* amorphous In-Ga-Zn-O (In:Ga:Zn = 3:1:2), In atom (bonded to 5 O; 2.50 Å from the defect) at an O vacancy (charge +2; the missing O was bonded to 3 In; nearest metals In at 2.5 Å, In at 2.6 Å, In at 3.0 Å, Zn at 3.2 Å and Zn at 3.4 Å): r²SCAN (remark: not checked against measurements; a learned potential made the glass; without the cell's charged background, about 0.2 eV higher per unit of positive charge; with the core hole its sign may differ) initial-state In 1s core-level shift (CLS) from the mean In binding energy in the defect-free film 0.18 eV, initial-state chemical shift of the In 1s XPS binding energy from the same atom's defect-free value 0.03 eV
* clean TiN(100), etch step *NH2 + *NH → *N + NH3(g) (NH3 forming from NH2 and a neighbouring NH; once the site has reacted with 3 HF), 1.16 nm² cell: rev-vdW-DF2//r2SCAN+rVV10 (remark: not checked against measurements; a better way to the gas may need less; the reference surface relaxed to a lower form) energy of the desorbed gaseous product relative to its adsorbed state 1.49 eV
* one adsorbed Al atom on a (110)-oriented Cu substrate compressed by 3% along both in-plane directions: transition-state theory on r2SCAN+rVV10 (remark: not checked against measurements; the adatom is metastable, as it's lower once it enters or rearranges the surface; the prefactor is assumed, and may be tenfold off; only a scale, as the barrier is under 3 kT) exchange frequency per pathway with a surface atom at 400 °C 5.9e+11 s⁻¹
* hydroxylated wurtzite ZnO(0001) surface with 5.6 OH per nm² in bridge sites, surface Zn atom (bonded to 4 O; 1.4 Å below the adsorbate-free surface's top heavy atom) beside the adsorbed product of the step O-ZnEt* + OH → O-Zn(OH)* + Et (earlier: ZnEt2 binds at O-H and loses Et as C2H6), coverage 0.92 per nm²: PBEsol ΔSCF on r2SCAN+rVV10 geometries (remark: its lab check passed, but had no case like this; the slab has an unscreened polarization field; the slab's own field lowers the top's lines by roughly 0.2 eV against the substrate's; its calibration, in a metal, may not carry over; the product may have lower forms) Zn 2p3/2 core-level binding energy (CLBE, from the surface's pre-adsorption vacuum level, aligned to one measured peak) 1024.68 eV
* amorphous In-Ga-Zn-O (In:Ga:Zn = 2:3:1), In atom (bonded to 4 O; to 5 O without the defect; 2.21 Å from the defect) at an O vacancy (charge 0; the missing O was bonded to 3 In; nearest metals In at 1.4 Å, In at 2.1 Å, In at 2.2 Å, Ga at 3.1 Å and Zn at 3.3 Å): r²SCAN (remark: not checked against measurements; a learned potential made the glass; with the core hole its sign may differ) initial-state In 1s core-level shift (CLS) from the mean In binding energy in the defect-free film 0.30 eV, initial-state chemical shift of the In 1s XPS binding energy from the same atom's defect-free value 0.66 eV
* aqueous conversion of [Co(C5H7NO4)(H2O)3] (octahedral, quartet, ligand bound by 1 amine N and 2 carboxyl O) to [Co(C5H7NO4)(H2O)4] (octahedral, quartet, ligand bound by 1 amine N and 1 carboxyl O), balanced by liquid water; ligand, in any protonation state: L-glutamate: r2SCAN-D4/SMD//B3LYP-D4 with no outer waters (remark: not checked against measurements) ΔG°(25 °C) 24.3 kJ/mol
* amorphous In-Ga oxide (In:Ga = 2:1), O atom (bonded to 2 In and 2 Ga; to 1 In and 2 Ga without the defect; 2.98 Å from the defect) at an O vacancy (charge 0; the missing O was bonded to 3 In; nearest metals In at 1.7 Å, In at 2.0 Å, In at 2.2 Å, In at 3.2 Å and In at 3.3 Å): HSE06 on r2SCAN geometries (remark: such values missed their lab check; a learned potential made the glass) ¹⁷O quadrupole coupling constant (C_Q) 4.86 MHz
* an O vacancy with 2 N in place of 2 O beside it near the interface of amorphous Al2O3 on amorphous InGaZnO4, 5.1 Å into the amorphous Al2O3 from interface 1: TASK (remark: one site in one model; a metastable level in HSE06; the defect moves or rebonds away from this site; includes a wider rearrangement of the stack; an unsure charge correction; the same calculation in HSE06 missed its lab check) +5/+4 trap level above the valence band edge of amorphous InGaZnO4 1.04 eV